Computed values

Calculations on Ni$_2$In$_3$ (P$\bar{3}$m1) (ε_[11$\bar{2}$0] = -0.8%, uniaxial) with r2SCAN yield an a of 4.376 angstrom, a c-axis length of 5.317 angstrom, a density of 8.745 g/cm³, an average nearest-neighbor distance of 2.628 angstrom, a distance from nickel to the closest atom in its first coordination shell of 2.626 angstrom and a longest center-to-vertex distance in the Ni coordination polyhedron of 2.958 angstrom. Experiment gives unstrained Ni2In3 (δ', D5_13, P-3m1) a = 4.39, c = 5.3 Å. Calculations on In$_3$BN$_4$ (P$\bar{4}$3m) (under an applied pressure of 6 GPa) with r2SCAN yield an a of 4.592 angstrom, a density of 7.052 g/cm³, an average nearest-neighbor distance of 1.816 angstrom, a distance from boron to the closest atom in its first coordination shell of 1.623 angstrom, a longest center-to-vertex distance in the B coordination polyhedron of 1.623 angstrom and a change in cell volume of -3.125 %. Calculations on ordered Sn$_{0.25}$Ge$_{0.75}$ (Pmn2$_1$) with r2SCAN yield an a of 4.152 angstrom, a b-axis lattice constant of 6.875 angstrom, a c-axis length of 7.208 angstrom, a density of 5.433 g/cm³, an average nearest-neighbor distance of 2.499 angstrom and an average nearest-neighbor distance around Ge (CN = 4) of 2.532 angstrom. Calculations on ordered Ga$_{0.5}$Al$_{0.5}$P (R$\bar{3}$m) ((0001)-plane biaxial strain: +2%) with PBEsol yield an a of 3.914 angstrom, a c-axis length of 38.43 angstrom, a density of 3.101 g/cm³, an average nearest-neighbor distance of 2.314 angstrom, a distance from aluminum to the closest atom in its first coordination shell of 2.410 angstrom and a longest center-to-vertex distance in the Al coordination polyhedron of 2.592 angstrom.